Simulation summary

cubic AlPt3 (-1.5% uniaxial strain along [111]) was studied in DFT (r2SCAN), where its density of states within about 0.2 eV of the Fermi energy equals 0.642 states/eV per atom, its average Fermi velocity equals 4.042 10⁵ m/s, its total energy per atom referenced to zero strain equals 3.332 meV atom⁻¹ and its tension-positive uniaxial stress equals -4.886 GPa. AuNb2B2 (#65) was studied in MS0, where its density of states within about 0.2 eV of the Fermi energy equals 0.332 states/eV per atom. Within hybrid DFT (HSE06), AuHfTi (#164) (on the lattice of TiNbAu) is found to have a density of states within about 0.2 eV of the Fermi energy of 0.858 states/eV per atom. HfTiMoCu (P4mm) (on the lattice of HfTiMoPd) was studied in DFT (LDA), where its density of states within about 0.2 eV of the Fermi energy equals 0.961 states/eV per atom and its average Fermi velocity equals 3.375 10⁵ m/s. Within DFT (r2SCAN), CaInGe (C2/m) (on the lattice of SrInGe) is found to have a density of states within about 0.2 eV of the Fermi energy of 0.248 states/eV per atom, a ħω_p (directional average) of 3.337 eV and a directionally averaged resistivity–mean free path product of 33.82 10⁻¹⁶ Ω m². Within DFT (PBEsol), Ru2YP2 (#139) (on the lattice of ScRu2P2) is found to have a density of states within about 0.2 eV of the Fermi energy of 0.355 states/eV per atom. Nb2VMn3 (P4/mmm) (+3% biaxial strain in the (110) plane) was studied in r2SCAN+rVV10, where its density of states within about 0.2 eV of the Fermi energy equals 0.302 states/eV per atom, its total energy per atom referenced to zero strain equals 27.03 meV atom⁻¹ and its mean in-plane stress σ∥ (positive = tensile) equals 10.14 GPa. Within SCAN+rVV10, SnAl2SrSi (#107) (remark: doubtful) is found to have a density of states within about 0.2 eV of the Fermi energy of 0.267 states/eV per atom. Within DFT (PBEsol), NbFe2 (I4/mmm) is found to have a density of states within about 0.2 eV of the Fermi energy of 0.641 states/eV per atom, an average Fermi velocity of 4.229 10⁵ m/s, a spin polarization near the Fermi level of -2.17 %, an arithmetic mean of the Voigt and Reuss shear moduli of 72.19 GPa, a Hill Young's modulus EH of 194.1 GPa and a largest single-site spin moment (m_max) of 2.017 μ_B. AlCoRu (#63) was studied in r2SCAN+rVV10, where its density of states within about 0.2 eV of the Fermi energy equals 0.626 states/eV per atom, its spin polarization near the Fermi level equals -43.21 % and its largest single-site spin moment (m_max) equals 2.093 μ_B. Within DFT (r2SCAN), Pt8Co (#139) (+0.75% biaxial strain in the (001) plane) is found to have a density of states within about 0.2 eV of the Fermi energy of 1.038 states/eV per atom, a spin polarization near the Fermi level of -17.40 %, a largest single-site spin moment (m_max) of 2.348 μ_B, a total energy per atom referenced to zero strain of 1.346 meV atom⁻¹ and a mean in-plane stress σ∥ (positive = tensile) of 1.903 GPa. AlPtTi (#194) (+1.2% uniaxial strain along [11-20]) was studied in rev-vdW-DF2, where its density of states within about 0.2 eV of the Fermi energy equals 0.695 states/eV per atom.